DFT results

We ran r2SCAN+rVV10 on a 5-atom Ru cluster on TiN(111), with a full layer of NH in the places of the next N (remark: an idealized termination; this method missed its lab check; reactions weren't searched for, so a lower one may exist) and found that its energy of the surface-bond-breaking configuration relative to the lowest-energy intact configuration is -3.69 eV.